Simulation summary

With PBEsol on HSE06 geometries, we obtain for Zn on Si's site next to Zn on Si's site in diamond cubic Si (space group Fd-3m) (charge 0, spin 1, about D3d symmetry, nucleus: Si with 4 Si at 2.36 Å, 3.83 Å from the atom with the most spin, mean of 6 alike) (remark: the ground state is unsure; probably depends on the cell's size) an integrated spin magnetization in the atom's Voronoi volume of 0.014 electrons.